Within DFT-r2SCAN, tetragonal PdPt6Sn (No. 123) is found to have an unscreened intraband plasma energy of 5.18 eV, a lowest bare plasma energy over all polarisations of 5.09 eV, a lowest plasmon energy ħω_pl of 23.74 eV, a Q_LSP (−ε′/ε″) at 633 nm of 0.34, a fraction of incident sunlight absorbed by an opaque specimen of 31 % and a daylight transmission at 10 nm thickness of 19 %. Within DFT-r2SCAN, orthorhombic LaRu (No. 62) is found to have an unscreened intraband plasma energy of 1.77 eV, a lowest bare plasma energy over all polarisations of 1.59 eV, a lowest plasmon energy ħω_pl of 10.04 eV, a fraction of incident sunlight absorbed by an opaque specimen of 43 %, a daylight transmission at 10 nm thickness of 19 % and a hyperbolic window width of 0.00 eV. Within DFT-r2SCAN, orthorhombic PdPtB (No. 43) is found to have an unscreened intraband plasma energy of 4.23 eV, a lowest bare plasma energy over all polarisations of 3.36 eV, a lowest plasmon energy ħω_pl of 19.54 eV, a Q_LSP (−ε′/ε″) at 633 nm of 0.10, a fraction of incident sunlight absorbed by an opaque specimen of 42 % and a daylight transmission at 10 nm thickness of 29 %. Within DFT-r2SCAN, tetragonal ordered Ta0.5Nb2.5Mo2 (No. 123) is found to have an unscreened intraband plasma energy of 7.21 eV, a lowest bare plasma energy over all polarisations of 6.27 eV, a lowest plasmon energy ħω_pl of 11.39 eV, a Q_LSP (−ε′/ε″) at 633 nm of 0.18, a fraction of incident sunlight absorbed by an opaque specimen of 32 % and a daylight transmission at 10 nm thickness of 19 %. hexagonal Co3Rh (No. 194) was studied in DFT-r2SCAN, where its unscreened intraband plasma energy equals 5.59 eV, its lowest bare plasma energy over all polarisations equals 5.38 eV, its lowest plasmon energy ħω_pl equals 8.96 eV, its Q_LSP (−ε′/ε″) at 633 nm equals 0.20, its fraction of incident sunlight absorbed by an opaque specimen equals 32 % and its daylight transmission at 10 nm thickness equals 11 %. MgZrInGa (Pmmm) was studied in DFT-r2SCAN, where its unscreened intraband plasma energy equals 5.15 eV, its lowest bare plasma energy over all polarisations equals 4.90 eV, its lowest plasmon energy ħω_pl equals 13.96 eV, its fraction of incident sunlight absorbed by an opaque specimen equals 44 %, its daylight transmission at 10 nm thickness equals 18 % and its hyperbolic window width equals 0.00 eV. Within DFT-r2SCAN, orthorhombic CaNiGe3 (No. 65) is found to have an unscreened intraband plasma energy of 4.30 eV, a lowest bare plasma energy over all polarisations of 2.53 eV, a lowest plasmon energy ħω_pl of 15.92 eV, a fraction of incident sunlight absorbed by an opaque specimen of 46 %, a daylight transmission at 10 nm thickness of 29 % and a hyperbolic window width of 0.00 eV. HfWCr4 (F-43m) was studied in DFT-r2SCAN, where its unscreened intraband plasma energy equals 4.11 eV, its lowest plasmon energy ħω_pl equals 21.77 eV, its fraction of incident sunlight absorbed by an opaque specimen equals 38 %, its daylight transmission at 10 nm thickness equals 8 % and its interband ε2 averaged over 800–2500 nm equals 32. Within DFT-r2SCAN, orthorhombic HoIrGe (No. 62) is found to have an unscreened intraband plasma energy of 2.71 eV, a lowest bare plasma energy over all polarisations of 2.22 eV, a lowest plasmon energy ħω_pl of 17.65 eV, a fraction of incident sunlight absorbed by an opaque specimen of 53 %, a daylight transmission at 10 nm thickness of 31 % and a hyperbolic window width of 0.00 eV. tetragonal Sr2PtAu (No. 123) was studied in DFT-r2SCAN, where its unscreened intraband plasma energy equals 4.98 eV, its lowest bare plasma energy over all polarisations equals 4.86 eV, its lowest plasmon energy ħω_pl equals 10.14 eV, its fraction of incident sunlight absorbed by an opaque specimen equals 46 %, its daylight transmission at 10 nm thickness equals 33 % and its hyperbolic window width equals 0.00 eV. Ca2Pd4ZnGe3 (P-4m2) was studied in DFT-r2SCAN, where its unscreened intraband plasma energy equals 5.14 eV, its lowest bare plasma energy over all polarisations equals 4.48 eV, its lowest plasmon energy ħω_pl equals 12.92 eV, its Q_LSP (−ε′/ε″) at 633 nm equals 0.95, its fraction of incident sunlight absorbed by an opaque specimen equals 32 % and its daylight transmission at 10 nm thickness equals 39 %. Within DFT-r2SCAN, PdAg8 (I4/mmm) is found to have an unscreened intraband plasma energy of 7.07 eV, a lowest bare plasma energy over all polarisations of 6.62 eV, a Q_LSP (−ε′/ε″) at 633 nm of 2.5, a fraction of incident sunlight absorbed by an opaque specimen of 17 %, a daylight transmission at 10 nm thickness of 48 % and a hyperbolic window width of 0.00 eV. Within DFT-r2SCAN, hexagonal Y3Ir2PdAl3 (No. 189) is found to have an unscreened intraband plasma energy of 3.96 eV, a lowest bare plasma energy over all polarisations of 2.83 eV, a lowest plasmon energy ħω_pl of 15.30 eV, a Q_LSP (−ε′/ε″) at 633 nm of 0.17, a fraction of incident sunlight absorbed by an opaque specimen of 40 % and a daylight transmission at 10 nm thickness of 27 %. monoclinic BaPt2AlSn (No. 11) was studied in DFT-r2SCAN, where its unscreened intraband plasma energy equals 3.96 eV, its lowest bare plasma energy over all polarisations equals 3.33 eV, its lowest plasmon energy ħω_pl equals 11.91 eV, its Q_LSP (−ε′/ε″) at 633 nm equals 0.44, its fraction of incident sunlight absorbed by an opaque specimen equals 38 % and its daylight transmission at 10 nm thickness equals 35 %. tetragonal Cu8Ga (No. 139) was studied in DFT-r2SCAN, where its unscreened intraband plasma energy equals 8.20 eV, its lowest bare plasma energy over all polarisations equals 8.02 eV, its lowest plasmon energy ħω_pl equals 11.14 eV, its Q_LSP (−ε′/ε″) at 633 nm equals 2.6, its fraction of incident sunlight absorbed by an opaque specimen equals 18 % and its daylight transmission at 10 nm thickness equals 45 %. hexagonal Y3AlN2 (No. 194) was studied in DFT-r2SCAN, where its unscreened intraband plasma energy equals 3.67 eV, its lowest bare plasma energy over all polarisations equals 1.30 eV, its lowest plasmon energy ħω_pl equals 13.00 eV, its Q_LSP (−ε′/ε″) at 633 nm equals 0.30, its fraction of incident sunlight absorbed by an opaque specimen equals 52 % and its daylight transmission at 10 nm thickness equals 50 %. monoclinic Y4BiAs2Se (No. 10) was studied in r2SCAN+rVV10, where its unscreened intraband plasma energy equals 3.59 eV, its lowest bare plasma energy over all polarisations equals 3.45 eV, its lowest plasmon energy ħω_pl equals 1.00 eV, its transparency bandwidth above the plasmon resonance equals 0.00 eV, its fraction of incident sunlight absorbed by an opaque specimen equals 64 % and its daylight transmission at 10 nm thickness equals 47 %. Within DFT-r2SCAN, TaNb12Ir3 (Pmmm) is found to have an unscreened intraband plasma energy of 3.33 eV, a lowest bare plasma energy over all polarisations of 2.64 eV, a lowest plasmon energy ħω_pl of 22.33 eV, a Q_LSP (−ε′/ε″) at 633 nm of 0.09, a fraction of incident sunlight absorbed by an opaque specimen of 33 % and a daylight transmission at 10 nm thickness of 12 %. Within r2SCAN+rVV10, 1T-MnSe2 (No. 164) is found to have an unscreened intraband plasma energy of 2.82 eV, a lowest plasmon energy ħω_pl of 20.23 eV, a fraction of incident sunlight absorbed by an opaque specimen of 55 %, a daylight transmission at 10 nm thickness of 29 %, a hyperbolic window width of 0.00 eV and an interband ε2 averaged over 800–2500 nm of 16. ScW6Mo5 (Immm) was studied in DFT-r2SCAN, where its unscreened intraband plasma energy equals 5.73 eV, its lowest bare plasma energy over all polarisations equals 5.56 eV, its lowest plasmon energy ħω_pl equals 15.38 eV, its Q_LSP (−ε′/ε″) at 633 nm equals 0.05, its fraction of incident sunlight absorbed by an opaque specimen equals 35 % and its daylight transmission at 10 nm thickness equals 17 %. monoclinic Mg3Hf2TaN6 (No. 12) was studied in DFT-r2SCAN, where its unscreened intraband plasma energy equals 3.45 eV, its lowest bare plasma energy over all polarisations equals 2.51 eV, its lowest plasmon energy ħω_pl equals 1.54 eV, its transparency bandwidth above the plasmon resonance equals 1.48 eV, its fraction of incident sunlight absorbed by an opaque specimen equals 67 % and its daylight transmission at 10 nm thickness equals 91 %. rhombohedral Ca3Au4 (No. 148) was studied in DFT-r2SCAN, where its unscreened intraband plasma energy equals 3.57 eV, its lowest bare plasma energy over all polarisations equals 3.48 eV, its lowest plasmon energy ħω_pl equals 10.92 eV, its Q_LSP (−ε′/ε″) at 633 nm equals 0.34, its fraction of incident sunlight absorbed by an opaque specimen equals 38 % and its daylight transmission at 10 nm thickness equals 32 %. AcAu2In2 (I4/mmm) was studied in DFT-r2SCAN, where its unscreened intraband plasma energy equals 5.38 eV, its lowest bare plasma energy over all polarisations equals 4.51 eV, its lowest plasmon energy ħω_pl equals 12.00 eV, its Q_LSP (−ε′/ε″) at 633 nm equals 0.34, its fraction of incident sunlight absorbed by an opaque specimen equals 38 % and its daylight transmission at 10 nm thickness equals 30 %. Within DFT-r2SCAN, tetragonal CsNaAu (No. 139) is found to have an unscreened intraband plasma energy of 1.98 eV, a lowest bare plasma energy over all polarisations of 1.29 eV, a lowest plasmon energy ħω_pl of 2.14 eV, a transparency bandwidth above the plasmon resonance of 0.10 eV, a Q_LSP (−ε′/ε″) at 633 nm of 1.2 and a fraction of incident sunlight absorbed by an opaque specimen of 55 %.